Calculated properties

[r2SCAN+rVV10] (010) surface of α-MoO3 with 3.1 HBr per nm² adsorbed on the clean surface, 1.29 nm² cell (remark: a rebuilt layer, which a real surface needn't reach; the slab may be too thin): back-bond scission count per cell = 5
[CCSD(T)//ωB97X-D3(BJ)] gas-phase dissociative electron attachment e⁻ + SiCpCl3 → SiCpCl2⁻ + Cl (remark: not checked against measurements): thermodynamic energy threshold E_thr at 0 K = 2.13 eV
[HSE06 ΔSCF on r2SCAN geometries] amorphous In-Zn mixed oxide with a molar In-to-Zn ratio of 1:1, metal atom (of those within 4 Å) whose 1s level changes most at an O vacancy (charge +2) (remark: not checked against measurements; a learned potential made the glass; without the cell's charged background, about 0.2 eV higher per unit of positive charge; some sites aren't minima in HSE06; some sites include a lasting rearrangement of the glass): ΔE_B(In 3d) relative to the In average in the defect-free film (mean of 15 sites where the atom is In) = 0.33 eV, minimum In 3d core-level shift (CLS) across 15 In sites, referenced to the mean In binding energy in the defect-free film = -0.34 eV, highest In 3d core-level shift among 15 In sites, relative to the mean In 3d binding energy of the defect-free film = 0.66 eV, In 3d XPS binding-energy shift from the element's average in the defect-free film (mean over the 5 sites 4-fold coordinated by O) = 0.45 eV, In 3d XPS binding-energy shift from the element's average in the defect-free film (mean over the 8 sites 5-fold coordinated by O) = 0.34 eV
[B2GP-PLYP-D3(BJ)//ωB97X-D3(BJ)] the gas-phase dissociative ionization e⁻ + Y(iPr)Cl2 → Y(iPr)Cl⁺ + Cl + 2 e⁻ (remark: not checked against measurements): thermodynamic energy threshold E_thr at 0 K = 10.99 eV
[DFT (r2SCAN)] Si in Fd-3m, cleavage through a sheet of P on Si sites in the (111) plane, 3.9 P per nm² or 1 per 2 primitive cells of the plane, neutral cell, cut between atomic planes 2.36 Å apart (remark: on a k-mesh that may miss the band edges): computed band gap at a rigid opening of 2.2 Å = 0.25 eV
[PBEsol on HSE06 geometries] alpha-Al2O3 in R-3c, La on Al's site next to interstitial Cu, charge +3, spin 1, about C1 symmetry, nucleus: O with 1 Cu at 1.92 Å and 4 Al at 1.93 to 2.14 Å, 1.92 Å from the atom with the most spin: isotropic ¹⁷O hyperfine constant A_iso = -14.9 MHz, anisotropic part b of the ¹⁷O hyperfine interaction (A∥ = a_iso + 2b) = -13.9 MHz, Voronoi spin population of the atom = 0.158 electrons
[r2SCAN on r2SCAN+rVV10 geometries] bare Pt(111) surface, reacted SiHMe3 (split into C3H9Si (on Pt) and H (on Pt)), coverage 0.94 per nm² (remark: other products may be lower): work function (WF) of the surface with the adsorbed species = 5.14 eV
[r2SCAN on r2SCAN+rVV10 geometries] α-quartz SiO2(10-10) with 7.6 vicinal silanols per nm², Si atom (in SiH3; bonded to 3 H, and to O of the surface) of the adsorbed product of the step O-H* + SiH3(NiPr2) → O-SiH3* + HNiPr2, coverage 0.76 per nm² (remark: the product may have lower forms): Bader effective charge of silicon in the ground state = 2.77 e, Bader charge on core-ionised Si, counting the hole's positive charge = 2.19 e, gain in QTAIM electron population of the adsorbate due to the core hole (exaggerates the charge transfer) = 0.25
[CCSD(T)//ωB97X-D3(BJ)] gaseous Te(CF3)2, name: bis(trifluoromethyl)tellurium (remark: not checked against measurements): vertical ionization potential = 9.71 eV, adiabatic ionization energy (AIE) = 9.42 eV, electron affinity at the fixed neutral geometry = 0.33 eV, adiabatic electron affinity = 1.23 eV, vertical detachment energy (VDE) of the anion = 2.98 eV
[hybrid DFT (HSE06)] disilicon dinitride oxide in No. 36, silicon-site chromium (Cr_Si), charge 0, spin 1, about C1 symmetry, nucleus: Si with 1 O at 1.62 Å and 3 N at 1.71 to 1.73 Å, 3.0 Å from the atom with the most spin: Voronoi spin population of the atom = 0.006 electrons, net s-electron spin within the atom's projector augmented-wave sphere = 0.002 electrons, l = 1 component of the spin population in the atom's PAW sphere = 0.004 electrons, integrated d spin density inside the atomic PAW sphere = 0.001 electrons
[r2SCAN+rVV10] hydroxylated monoclinic HfO2(001), with 7.6 bridging OH per nm², reaction O-Zr(C5H5)(NMe2)2* + H2O → O-Zr(C5H5)(NMe2)(OH)* + HNMe2 (co-reactant's ligand exchange; following O-H* + ZrCp(NMe2)3 → O-Zr(C5H5)(NMe2)2* + HNMe2; the grafted Zr is bonded to two O and one OH of the surface), 1.06 nm² cell: computed HOMO–LUMO gap of the thin slab after reaction (including surface states, any gaseous by-product removed) = 3.66 eV
[r2SCAN+rVV10 + harmonic transition-state theory on rescaled rev-vdW-DF2 geometries and vibrations] outward diffusion of S at the Ru(10-11) surface, 1.5 S atoms/nm², from its most stable site 2.15 to 4.3 Å deep to that on the surface (remark: not checked against measurements; a host atom moved far off its site; the saddle leads to a state with a displaced host atom): log₁₀(k/s⁻¹) at 200 °C = 8.2, log₁₀(k/s⁻¹) at 300 °C = 9.1, log₁₀(k/s⁻¹) at 400 °C = 9.7
[PBE0-D3(BJ)/SMD//B3LYP-D4] the aqueous cleavage of the Si-O bond of Si(OSiH3)(OH)2-OH (a cluster model of SiO2) by HF with H3O⁺, 3 further explicit waters, etchant at 1 mol/L, its parts already together, associative path (remark: this method missed its lab check): G_rel of the reactant complex (RC) at 25 °C, with the infinitely separated reactants set to zero = 20.2 kJ/mol
[optB88-vdW//rev-vdW-DF2] step MoO2Cl2* + H* → MoO2Cl* + HCl* on Si-terminated Mo3Si(110) at a pre-existing H coverage of 14.8 per nm², 1.35 nm² cell (remark: the same calculation in rev-vdW-DF2 missed its lab check on clean surfaces' barriers; the layer rearranges into a higher form than its reference, and a lower one may exist): difference in gas-referenced transition-state energy between the covered and clean surfaces (covered − clean) = 0.48 eV
[HSE06-D3(BJ)//r2SCAN+rVV10 with a CCSD(T) cluster correction] Ge(100)-2×1 with the dangling bond of every dimer atom saturated by one I, etch step (*Ge)2(*GeI)GeI + H2O(g) → (*Ge)2(*GeI)Ge(OH) + HI(g) (H2O replacing I), 1.28 nm² cell (remark: r2SCAN+rVV10 missed its lab check on barriers): E_act (adsorbed reactants → TS) = 1.36 eV, barrier height relative to the separated reactants = 1.11 eV, transition-state energy relative to the adsorbed products = 0.64 eV, overall energy barrier (largest increase from any state to a subsequent one, including desorption) = 1.36 eV
[DFT-LDA] wurtzite ZnO with Li on 8.33% of the cation sites and compensating vacancies on 4.17% of the O sites, stress-free, one quasi-random Zn44Li4O46 cell, uniform polarization reversal through the layered hexagonal structure (remark: the same calculation in r2SCAN+rVV10 missed its lab check; real films switch at far lower fields): forward intrinsic coercive field (maximum-slope estimate from the switching path) = 17.4 MV/cm, intrinsic coercive field from max. dE/dP along the path, backward switching = 16.8 MV/cm